Ge₃PbTe₄ (space group Pm) by HSE06 => calculated VBM–CBM gap 0.8 eV
BiO₅RbSr₂ (space group Immm) by GW (G0W0 from r2SCAN) => calculated VBM–CBM gap 3.3 eV